DFT results

1. monoclinic HfO2 (P21/c), Mg on the Hf site: DD-RSH-CAM (remark: further charges may be stable) (2+/+) double donor level above the valence band 0.72 eV, (2+/+) double donor level below the conduction band 6.15 eV, (+/0) donor level above the valence band 1.61 eV, donor ionization energy (+/0) 5.26 eV, (0/2−) transition level above the valence band 2.00 eV, (0/2−) transition level below the conduction band 4.87 eV
2. skutterudite Co2Ge3S3, (01-12) face, terminated by a half layer of S, with Ge beneath and, on the other side, terminated by a half layer of S, with Ge2S2 beneath: r²SCAN mean specific surface energy 1.28 J m⁻², average tensile surface stress (τ_11 + τ_22)/2 0.0 N/m
3. Sn(SCN)F (Pnma), (010) surface, ending in half a plane of Sn(SCN)F over Sn(SCN)F, from the bulk band edges: HSE06 IP 5.98 eV
4. AlGaInSb3 (Imm2), (001) face, Sb-terminated, with Ga, Sb and Al beneath, from the bulk band edges: HSE06 IP 5.42 eV
5. S3Zr (Cmcm), N on the S site, Wyckoff site 8g, x = 0.2, y = 0.91, z = 0.25, growth conditions minimizing the defect's E_form: r2SCAN+rVV10 with HSE06 band edges formation energy in the +1 charge state with the Fermi level at the valence band maximum 2.42 eV, formation energy in the 0 charge state with the Fermi level at the valence band maximum 2.56 eV, formation energy in the -1 charge state with the Fermi level at the valence band maximum 3.65 eV
6. Zn3BeO4 (Pmn21), Al on Zn's site, site 4b at 0.25 0.33 0.5, in the growth that favours it most: r2SCAN with HSE06 band edges formation energy in the +1 charge state with the Fermi level at the valence band maximum -2.49 eV, formation energy in the 0 charge state with the Fermi level at the valence band maximum 0.94 eV
7. corundum (Al2O3), O self-interstitial adjacent to H at an interstitial site: HSE06 (remark: the host may rearrange around H_i–O_i(-3)) E_b (> 0 is attractive) for n-type limit, E_F = E_c -0.25 eV
8. open-framework Si (Si24), Si self-interstitial: HSE06 (+/0) donor level above the valence band 0.43 eV, donor ionization energy (+/0) 0.61 eV
9. TeZn (F-43m), Cl on the Te site adjacent to Al on the Zn site: r²SCAN (remark: the host may rearrange around Al_Zn–Cl_Te(0); Al_Zn–Cl_Te can rearrange into a lower defect; the host may rearrange around Cl_Te(-1)) E_b (> 0 is attractive) for (Al_Zn–Cl_Te) (q = 0) formed from Al_Zn (q = +1) + Cl_Te (q = -1) 0.61 eV
10. β-N4Si3, C on the N site, crystallographic site 2c: x/a = 1/3, y/b = 2/3, z/c = 0.25: r2SCAN with HSE06 band edges emission FWHM at 300 K for electron capture in charge state 0 0.66 eV
11. TlSbO2 (C2/c): r2SCAN+rVV10 monolayer EA 2.18 eV, single-layer thickness (outermost atoms, center to center) 3.10 Å, stacking period per layer in the parent crystal 5.13 Å, closest interlayer contact distance 3.59 Å
12. pyrite-type MgTe2, (100) face, Te-terminated, with Mg beneath: r2SCAN+rVV10 Δz of surface Te (positive away from the slab center) 0.12 Å
13. monoclinic O2Zr, F at an interstitial site adjacent to Sc on the Zr site: PBE0 (remark: Sc_Zr–F_i(0) can rearrange into a lower defect; the host may rearrange around Sc_Zr–F_i(0); Sc_Zr–F_i can rearrange into a lower defect; the host may rearrange around F_i(0); F_i can rearrange into a lower defect) E_b (> 0 is attractive) for (Sc_Zr–F_i) (q = 0) formed from Sc_Zr (q = 0) + F_i (q = 0) 0.97 eV
14. Ba2Bi2O2S3 (C2/m), (20-1) face, S-terminated, with Bi beneath, from the bulk band edges: r2SCAN+rVV10 IP 5.03 eV
15. Sr2ZnO3 (Pnma), Sr on Zn's site: r2SCAN with HSE06 band edges (+/0) donor level above the valence band 0.59 eV, donor ionization energy (+/0) 3.71 eV
16. KTP-type GeKO5P, N on the O site, 4a site at (0.11, 0.81, 0.53): r2SCAN with HSE06 band edges emission FWHM at 300 K for electron capture in charge state 0 0.86 eV
17. M'-type O4TaY, Ta self-interstitial: r2SCAN with HSE06 band edges number of unpaired electrons in the -1 charge state 0.00
18. Ca2.5Sr2.5Si3 (I4/mcm), random alloy: r²SCAN mixing enthalpy ΔH_mix 15.8 meV per atom, mixing enthalpy interaction parameter 0.101 eV per shared site, density 2.83 g/cm^3, deviation from Vegard's law, (V − V_Vegard)/V_Vegard 0.2 %
19. AlCr4Se8 (F-43m), (100) face, terminated by 2 Se, with Cr2Se2 beneath: r²SCAN Δz of surface Se (positive away from the slab center) 0.07 Å
20. K2MoO3S (C2/m), (001) face, S-terminated, with O beneath, from the bulk band edges: HSE06 IP 6.97 eV
21. LaCu0.5Al0.5O3 (R-3c), random alloy: HSE06 calculated E_g 2.04 eV
22. Ca3P14Si8 (P21/c), (100) face, P-terminated, with P, P and 2 Si beneath, from the bulk band edges: HSE06 IP 5.49 eV
23. HfO4Si (I41/amd), P on the Si site adjacent to Al on the Si site: HSE06 (remark: Al_Si–P_Si(-4) has rearranged away from the named sites; some electrons of Al_Si–P_Si(-4) may be the host's own; shallow levels aren't counted) minimum stable charge -4 e
24. In2MoO4(TeO3)2 (P21/c), Sb on Te's site, site 4e at 0.19 0.19 0.47: HSE06 (+/−) transition level above the valence band 2.03 eV, (+/−) transition level below the conduction band 1.89 eV